First-principles data

Task: estimate the GGA-PBEsol result for IrCo<sub>2</sub>NiGe<sub>4</sub> [Pm, #6].
Answer: volume per atom 13.6 Å³/atom

Task: estimate the HSE result for CaCu<sub>2</sub>O<sub>3</sub> [Pmmn, #59] (-1% biaxial strain parallel to (001)).
Answer: volume per atom 12.3 Å³/atom

Task: estimate the MS-B86bl result for Ga<sub>3</sub>B<sub>4</sub>N<sub>4</sub>P<sub>3</sub> [R3m, #160] (remark: doubtful: it includes the strain energy of another functional's geometry).
Answer: enthalpy of formation -0.09 eV per atom

Q: What does PET-OMAD-S (machine-learned potential) give for Ca<sub>5</sub>Mg<sub>4</sub>Al [P4/mmm, #123]?
A: The softest optical mode frequency at q = 0 (negative if unstable) is 61.70 cm^-1.

Task: estimate the r²SCAN result for Ta6HfRu [Cmmm].
Answer: near-Fermi-level density of states (DOS, window half-width ≈ 0.4 eV) 0.949 states/eV per atom and energy relative to the ordered I4/mmm structure -26.44 meV/atom

Task: estimate the HSEsol result for cubic pyrochlore calcium pyrotantalate.
Answer: computed band gap E<sub>g</sub> 3.71 eV

Q: What does vdW-DF give for TaZnCd2In3 [C2/m] (on the lattice of VZnCd2In3)?
A: The near-Fermi-level density of states (DOS, window half-width ≈ 0.2 eV) is 0.249 states/eV per atom.

Task: estimate the LDA result for CdBr<sub>3</sub> [C2, #5].
Answer: hole effective mass m<sub>h</sub>* harmonically averaged over directions 1.881 m_e

Task: estimate the HSE06+D3 result for SeOCl<sub>2</sub> [Pca2<sub>1</sub>, #29].
Answer: computed minimum vertical band gap 4.689 eV and hole effective mass m<sub>h</sub>* harmonically averaged over directions 2.452 m_e

Measurements on unstrained C (diamond, Fd-3m) find an electron mass of 0.386 m_e (single crystal, conductivity, time-resolved cyclotron resonance).
Task: estimate the HSE result for carbon [C2/m, #12] ([100] axis strained uniaxially by -0.5%).
Answer: CBM effective mass 0.42 m_e

Q: What does SG4 give for NiZn<sub>2</sub>Cu<sub>5</sub> [Pmmm, #47]?
A: The volume per atom is 11.7 Å³/atom.

Q: What does r²SCAN give for Fr<sub>4</sub>K<sub>2</sub>ICl<sub>5</sub> [P-3m1, #164] (at a pressure of 6 GPa)?
A: The computed minimum vertical band gap is 3.411 eV.